compound & space group & case & theory & remark & result \\
\hline
ordered Mg0.75Zn0.25S & #215 & - & PBE0-1/3 & - & calculated electronic band gap 5.4 eV \\
InGa6P5As2 & #160 & uniaxially strained by -2.25% along [11-20], zero transverse strain & PET-OMat-S (machine-learned potential) & - & ΔE vs. the undeformed cell 4.700 meV per atom; axial stress under uniaxial loading (tensile positive) -3.014 GPa \\
platinum silicide Pt2Si & #139 & - & HISS & - & DOS near EF (about ±0.2 eV) 0.194 states/eV per atom; mean Fermi velocity ⟨vF⟩ 13.12 10⁵ m/s \\
palladium platinum fluoride PdPtF6 & #148 & - & DFT (PBEsol) & without LO-TO splitting & highest-frequency Γ mode without LO–TO splitting 532 cm-1 \\
rubidium thallium oxide RbTlO2 & #160 & - & SOGGA & without LO-TO splitting & highest-frequency Γ mode without LO–TO splitting 414 cm-1 \\
TiNbMoGa & Cmm2 & - & HSE06 hybrid DFT & - & DOS near EF (about ±0.4 eV) 0.334 states/eV per atom \\
ordered In0.5Ga0.5Y2P3 & #8 & - & r2SCAN meta-GGA & - & volume per atom 26 Å3/atom \\
Al4Se3Po2 & #12 & - & DFT-LDA & - & volume per atom 23 Å3/atom \\